## gas-phase dissociation Rh(NMe2) → Rh + NMe2
CCSD(T)//ωB97X-D3(BJ) results
remark: not checked against measurements; a ground state's spin is unsure; an atom's spin-orbit lowering may be too small
bond strength (BDE, 0 K): 2.26 eV

## the gas-phase dissociation HfOF2 → HfOF + F
B2GP-PLYP-D3(BJ)//ωB97X-D3(BJ) results
remark: not checked against measurements
bond strength (BDE, 0 K): 6.28 eV

## PdF4 → PdF3 + F (gas phase)
PBE0-D3(BJ)//ωB97X-D3(BJ) results
remark: not checked against measurements
bond strength (BDE, 0 K): 1.63 eV

## gas-phase dissociation Et2S → CH3CHSCH2CH3 + H, parent molecule: diethyl sulfide
CCSD(T)//ωB97X-D3(BJ) results
remark: not checked against measurements
bond strength (BDE, 0 K): 3.91 eV

## gas-phase dissociation IrMe(CO) → Ir(CO) + CH3
CCSD(T)//ωB97X-D3(BJ) results
remark: not checked against measurements
bond strength (BDE, 0 K): 2.40 eV

## gas-phase dissociation BMe(NEt2) → BMe + NEt2
ωB97M-V//ωB97X-D3(BJ) results
remark: not checked against measurements
bond strength (BDE, 0 K): 3.97 eV

## gas-phase dissociation Nb(NtBu)H2 → NbH2 + NtBu
B2GP-PLYP-D3(BJ)//ωB97X-D3(BJ) results
remark: not checked against measurements
bond strength (BDE, 0 K): 6.04 eV

## the gas-phase dissociation ZnMe(OMe) → ZnMe + OCH3
ωB97M-V//ωB97X-D3(BJ) results
remark: not checked against measurements
bond strength (BDE, 0 K): 3.67 eV

## gas-phase dissociation EtC≡CEt → CH3CH2CC + C2H5, parent molecule: 3-hexyne
CCSD(T)//ωB97X-D3(BJ) results
remark: not checked against measurements
bond strength (BDE, 0 K): 5.29 eV

## VBr3 → VBr2 + Br (gas phase)
PBE0-D3(BJ)//ωB97X-D3(BJ) results
remark: not checked against measurements
bond strength (BDE, 0 K): 2.86 eV

## the gas-phase dissociation SiHFBrI → SiHFBr + I
PBE0-D3(BJ)//ωB97X-D3(BJ) results
remark: not checked against measurements
bond strength (BDE, 0 K): 3.18 eV

## gas-phase dissociation TaCl3(OtBu) → TaCl3 + OtBu
B2GP-PLYP-D3(BJ)//ωB97X-D3(BJ) results
remark: not checked against measurements; a ground state's spin is unsure
bond strength (BDE, 0 K): 4.89 eV

## gas-phase dissociation MoCpF → MoF + Cp
CCSD(T)//ωB97X-D3(BJ) results
remark: not checked against measurements; some of this molecule's thresholds have a large triples correction
bond strength (BDE, 0 K): 4.17 eV

## RuH(CO)3(g) dissociating to RuH(CO)2(g) and CO(g)
r²SCAN-D4//ωB97X-D3(BJ) results
remark: not checked against measurements
bond strength (BDE, 0 K): 1.82 eV

## gas-phase dissociation Ru(cod)(CO)3 → Ru(cod)(CO)2 + CO, cod: 1,5-cyclooctadiene
ωB97M-V//ωB97X-D3(BJ) results
remark: not checked against measurements
bond strength (BDE, 0 K): 1.38 eV

## SnH(NH2)(g) dissociating to SnH(g) and NH2(g)
B2GP-PLYP-D3(BJ)//ωB97X-D3(BJ) results
remark: not checked against measurements
bond strength (BDE, 0 K): 3.19 eV

## gas-phase dissociation GeMe(NH2)2 → Ge(NH2)2 + CH3
r²SCAN-D4//ωB97X-D3(BJ) results
remark: not checked against measurements
bond strength (BDE, 0 K): 1.01 eV

## gas-phase dissociation ZrCl3(NMe2) → ZrCl2(NMe2) + Cl
PBE0-D3(BJ)//ωB97X-D3(BJ) results
remark: not checked against measurements
bond strength (BDE, 0 K): 4.96 eV

## the gas-phase dissociation Zr(SiH3)4 → Zr(SiH3)3 + SiH3
PBE0-D3(BJ)//ωB97X-D3(BJ) results
remark: not checked against measurements
bond strength (BDE, 0 K): 2.28 eV

## gas-phase dissociation RuCpCl(CO) → RuCp(CO) + Cl
PBE0-D3(BJ)//ωB97X-D3(BJ) results
remark: not checked against measurements
bond strength (BDE, 0 K): 4.03 eV

## the gas-phase dissociation MoBr(CO)2 → Mo(CO)2 + Br
r²SCAN-D4//ωB97X-D3(BJ) results
remark: not checked against measurements; a ground state's spin is unsure
bond strength (BDE, 0 K): 3.75 eV

## Ru(CO)4(PH3)(g) dissociating to Ru(CO)3(PH3)(g) and CO(g)
r²SCAN-D4//ωB97X-D3(BJ) results
remark: not checked against measurements
bond strength (BDE, 0 K): 1.54 eV

## MoF4(NH2) → MoF3(NH2) + F (gas phase)
B2GP-PLYP-D3(BJ)//ωB97X-D3(BJ) results
remark: not checked against measurements
bond strength (BDE, 0 K): 4.65 eV

## gas-phase dissociation HfCp(NH2)2 → HfCp(NH2) + NH2
B2GP-PLYP-D3(BJ)//ωB97X-D3(BJ) results
remark: not checked against measurements
bond strength (BDE, 0 K): 4.47 eV